- AlH3(N(CH3)3) adsorbed on Al/Sc-terminated Al3Sc(111) precovered with 7.7 Br per nm², surface cell area 1.16 nm²: rev-vdW-DF2 (remark: a rough estimate, and no saddle; the path's top lies elsewhere) energy barrier for the molecule to penetrate the adlayer, relative to the gas phase 0.33 eV